## orthorhombic ZrTi₃C₄ (space group Cmmm)
DFT-PBEsol results
density of states within about 0.2 eV of the Fermi energy: 0.154 states/eV per atom

## hexagonal Mo₄SnGeC₂ (space group P6̄m2)
optPBE-vdW results
density of states within about 0.2 eV of the Fermi energy: 0.620 states/eV per atom

## tetragonal MgTaCu₂ (space group P4/mmm)
DFT-HSE06 results
density of states within about 0.2 eV of the Fermi energy: 0.474 states/eV per atom
mean carrier speed at the Fermi energy: 6.964 10⁵ m/s

## orthorhombic HfTaNi₄Si₄ (space group Cmmm), pressurized to 10 GPa
DFT-HSE06 results
density of states within about 0.2 eV of the Fermi energy: 0.329 states/eV per atom